Simulation summary

We ran r²SCAN+rVV10 on Co5Ti6 [Immm] (on the lattice of Co5Al6) and found that its D(E) averaged from about 0.4 eV below to about 0.4 eV above EF is 1.026 states/eV per atom.
When rhombohedral Ge3Bi2S6 [R3m] (at p = 0.5 GPa) is calculated with r²SCAN+rVV10, the D(E) averaged from about 0.4 eV below to about 0.4 eV above EF is 0.183 states/eV per atom.